{"formula": "ordered Ta2.75Nb0.25Se12I", "sg": "P2", "xc": "DFT (PBEsol)", "isotropic aggregate V_S [km/s]": 1.136, "θ_D^el [K]": 127.9}
{"formula": "Zn2Pt2PdO8", "sg": "C2", "xc": "MACE-MPA-0 (machine-learned potential)", "isotropic aggregate V_S [km/s]": 1.823, "θ_D^el [K]": 268.4}
{"formula": "Sc3VO6", "sg": "R3", "xc": "PET-OMat-S (machine-learned potential)", "isotropic aggregate V_S [km/s]": 4.251, "θ_D^el [K]": 625.4}
{"formula": "Fe3Pt5CoNi", "sg": "Pm", "xc": "MACE-MPA-0 (machine-learned potential)", "isotropic aggregate V_S [km/s]": 2.451, "θ_D^el [K]": 339.8}
{"formula": "Rh4Fe16Mo3Cr", "sg": "P-43m", "xc": "MACE-MPA-0 (machine-learned potential)", "isotropic aggregate V_S [km/s]": 3.462, "θ_D^el [K]": 498.2}
{"formula": "ordered TaMo0.25W0.75N", "sg": "I4mm", "xc": "PET-OMat-S (machine-learned potential)", "isotropic aggregate V_S [km/s]": 3.179, "θ_D^el [K]": 453.1}
{"formula": "Ga6PNAs3Sb", "sg": "Pm", "xc": "PET-OMat-S (machine-learned potential)", "isotropic aggregate V_S [km/s]": 2.606, "θ_D^el [K]": 309.1}
{"formula": "ordered WHf0.5Ti0.5SiGe3", "sg": "C2", "xc": "PET-OMat-S (machine-learned potential)", "isotropic aggregate V_S [km/s]": 3.127, "θ_D^el [K]": 412.2}
{"formula": "ordered Pd5Se0.5S0.5", "sg": "P-1", "xc": "DFT (PBEsol)", "isotropic aggregate V_S [km/s]": 1.988, "θ_D^el [K]": 273.2}
{"formula": "Ni2V5Ta", "sg": "P-4m2", "xc": "PET-OMat-S (machine-learned potential)", "isotropic aggregate V_S [km/s]": 3.268, "θ_D^el [K]": 457.4}
{"formula": "PdCu3Ir4", "sg": "C222", "xc": "PET-OMat-S (machine-learned potential)", "isotropic aggregate V_S [km/s]": 2.372, "θ_D^el [K]": 330.9}
{"formula": "ordered LaPdSi1.5Ge0.5", "sg": "Amm2", "xc": "PET-OMat-S (machine-learned potential)", "isotropic aggregate V_S [km/s]": 2.655, "θ_D^el [K]": 324.0}
{"formula": "HgCdBaCs2S4", "sg": "Cm", "xc": "DFT (PBEsol)", "isotropic aggregate V_S [km/s]": 1.597, "θ_D^el [K]": 168.0}
{"formula": "Y4N2S2Se", "sg": "C2/m", "xc": "DFT (PBEsol)", "isotropic aggregate V_S [km/s]": 3.119, "θ_D^el [K]": 373.5}
{"formula": "Pt2Pd2Fe", "sg": "Cm", "xc": "EAM (force field)", "isotropic aggregate V_S [km/s]": 2.090, "θ_D^el [K]": 291.6}
{"formula": "Sc6As2PSb2Bi", "sg": "C2/m", "xc": "PET-MAD-S 1.6 (machine-learned potential)", "isotropic aggregate V_S [km/s]": 3.032, "θ_D^el [K]": 352.9}
{"formula": "RbCs2I3Br6", "sg": "C2/m", "xc": "PET-OMat-S (machine-learned potential)", "isotropic aggregate V_S [km/s]": 0.893, "θ_D^el [K]": 84.75}
{"formula": "IrRuMo4WTa", "sg": "Pmm2", "xc": "PET-OMat-S (machine-learned potential)", "isotropic aggregate V_S [km/s]": 2.688, "θ_D^el [K]": 357.5}
{"formula": "ordered Cs0.5Rb0.5Na2As0.5P0.5", "sg": "C2", "xc": "SevenNet-0 (machine-learned potential)", "remark": "doubtful: it relaxed to a cell whose proportions differ from the given one's by over 8%", "isotropic aggregate V_S [km/s]": 1.790, "θ_D^el [K]": 183.5}
{"formula": "ordered K2SiAs1.5P0.5", "sg": "Cm", "xc": "DFT (r2SCAN)", "isotropic aggregate V_S [km/s]": 2.169, "θ_D^el [K]": 234.1}
{"formula": "Pd2PtB2", "sg": "C2", "xc": "PET-OMAD-S (machine-learned potential)", "isotropic aggregate V_S [km/s]": 2.191, "θ_D^el [K]": 323.1}
{"formula": "In3Bi3TeSe5", "sg": "Cm", "xc": "DFT (PBEsol)", "isotropic aggregate V_S [km/s]": 1.330, "θ_D^el [K]": 144.6}
{"formula": "ordered GaP0.8As0.2", "sg": "I-4m2", "xc": "DFT (PBEsol)", "isotropic aggregate V_S [km/s]": 3.399, "θ_D^el [K]": 409.6}
{"formula": "Cd3Zn3S2SeTe3", "sg": "Cm", "xc": "Stillinger-Weber (force field)", "isotropic aggregate V_S [km/s]": 2.308, "θ_D^el [K]": 255.8}
{"formula": "ordered Ni3Sn0.5Ge0.5Se4", "sg": "Imm2", "xc": "PET-OMat-S (machine-learned potential)", "isotropic aggregate V_S [km/s]": 1.396, "θ_D^el [K]": 171.0}
{"formula": "PdCs2S2", "sg": "Immm", "xc": "DFT (PBEsol)", "isotropic aggregate V_S [km/s]": 1.714, "θ_D^el [K]": 188.0}
{"formula": "Al4PtNiCo4Ir2Ti4", "sg": "I-42m", "xc": "PET-OMat-S (machine-learned potential)", "isotropic aggregate V_S [km/s]": 2.501, "θ_D^el [K]": 352.0}
{"formula": "Cu3CaSi3GeO12", "sg": "R-3", "xc": "B3LYP", "isotropic aggregate V_S [km/s]": 5.476, "θ_D^el [K]": 874.7}
{"formula": "Sn8IrCoRu2Ca4", "sg": "Cm", "xc": "MACE-MPA-0 (machine-learned potential)", "isotropic aggregate V_S [km/s]": 2.015, "θ_D^el [K]": 238.3}
{"formula": "Mo2RhNi", "sg": "Pmmm", "xc": "DFT (PBEsol)", "isotropic aggregate V_S [km/s]": 3.471, "θ_D^el [K]": 484.2}
{"formula": "ordered TiAuAl1.5Ga0.5", "sg": "Fmmm", "xc": "PET-MAD-S 1.6 (machine-learned potential)", "isotropic aggregate V_S [km/s]": 2.559, "θ_D^el [K]": 340.0}
{"formula": "BiNi4Zr3AsSb2", "sg": "I222", "xc": "SevenNet-0 (machine-learned potential)", "isotropic aggregate V_S [km/s]": 2.341, "θ_D^el [K]": 286.9}